Calculated properties

At the r2SCAN level, a neutral Hf-on-Pd antisite in tetragonal HfTiMoPd in #99 (32-atom cell) shows a N(E) within ~0.4 eV of EF of 0.702 states/eV per atom.
According to PBEsol, Hg substituting for Zn (site 3 of 3) in CaZn11 in I41/amd (1 in 22) has a N(E) within ~0.4 eV of EF of 0.199 states/eV per atom.
At the r2SCAN+SOC level, a neutral C interstitial in Zr3TaS8 in R-3m (24-atom cell) shows a N(E) within ~0.4 eV of EF of 0.256 states/eV per atom.
According to AM05, cubic Mg2ZrRh in #216 has a N(E) within ~0.4 eV of EF of 0.875 states/eV per atom.
According to PBEsol, the neutral Mg vacancy (next to 12 Mg) in hexagonal Mg14CrGa in #187 (32-atom cell) has a N(E) within ~0.4 eV of EF of 0.428 states/eV per atom, an electron spin polarization in an energy window around EF of -7.72 %, a total magnetization of the cell of 7.98 μB and a largest single-site spin moment (m_max) of 3.921 μB.
According to TM, D019 Ti3In has a N(E) within ~0.4 eV of EF of 1.229 states/eV per atom.
According to HSE06, trigonal Ba3Sc2NbO9 in #164 has a N(E) within ~0.4 eV of EF of 0.435 states/eV per atom.
According to r2SCAN, orthorhombic WMoRuPt in #47 has a N(E) within ~0.4 eV of EF of 0.566 states/eV per atom.
According to HSEsol, Ag substituting for Pt (site 4 of 4) in Pt9CuSn2 in P4/mmm (1 in 18) has a N(E) within ~0.4 eV of EF of 0.488 states/eV per atom.
At the HSE06 level, I at the Te position in tetragonal AgCu2SbTe4 in #121 (1 in 20) shows a N(E) within ~0.4 eV of EF of 0.183 states/eV per atom.
At the r2SCAN level, IrNi3 in P4/mmm shows a N(E) within ~0.4 eV of EF of 1.196 states/eV per atom, an electron spin polarization in an energy window around EF of -42.03 % and a largest single-site spin moment (m_max) of 0.814 μB.
At the r2SCAN level, Te at the As position in rhombohedral Co3AsO8 in #166 (1 in 4) shows a N(E) within ~0.4 eV of EF of 0.428 states/eV per atom, an electron spin polarization in an energy window around EF of -68.42 %, a total magnetization of the cell of 7 μB and a largest single-site spin moment (m_max) of 0.532 μB.
According to HSE06, orthorhombic Sr5Tl3 in #69 has a N(E) within ~0.4 eV of EF of 0.848 states/eV per atom.
According to HISS, neutral interstitial O in monoclinic Sc5Pd4Si6 in #12 (30-atom cell) has a N(E) within ~0.4 eV of EF of 0.211 states/eV per atom.
According to AM05, Mg2Au4CuSn in R-3m has a N(E) within ~0.4 eV of EF of 0.281 states/eV per atom.
According to r2SCAN, monoclinic Ca3Al2Si2 in #12 has a N(E) within ~0.4 eV of EF of 0.279 states/eV per atom.
At the LAK level, cubic Co8Fe4SiGe3 in #221 shows a N(E) within ~0.4 eV of EF of 0.188 states/eV per atom, an electron spin polarization in an energy window around EF of 62.24 %, a largest single-site spin moment (m_max) of 3.172 μB and a mixing energy relative to Co2FeSi and Co2FeGe in the Fm-3m structure of 2.113 meV per atom.
At the optB88-vdW level, trigonal Sn4S6SeTe in #156 shows a N(E) within ~0.4 eV of EF of 0.167 states/eV per atom.
At the HSE06 level, Sn substituting for Mg in SrMgCu2Si2 in P-3m1 (1 in 4) shows a N(E) within ~0.4 eV of EF of 0.353 states/eV per atom.
At the r2SCAN+SOC level, hexagonal Nb3AsTe3 in #176 shows a N(E) within ~0.4 eV of EF of 0.410 states/eV per atom.
According to HSE06, a neutral Zr-on-In antisite in hexagonal Zr4InSiC2 in #187 (32-atom cell) has a N(E) within ~0.4 eV of EF of 0.354 states/eV per atom.
At the HSE06 level, the neutral Au vacancy (site 1 of 2) in orthorhombic Ba2Au3Cu in #69 (36-atom cell) shows a N(E) within ~0.4 eV of EF of 0.340 states/eV per atom.
According to HSE06, Au at the Rh position (site 1 of 3) in orthorhombic Sr2Rh4CuSb3 in #21 (1 in 12) has a N(E) within ~0.4 eV of EF of 0.469 states/eV per atom.
According to TM, cubic Ti3NbN in #221 has a N(E) within ~0.4 eV of EF of 0.669 states/eV per atom.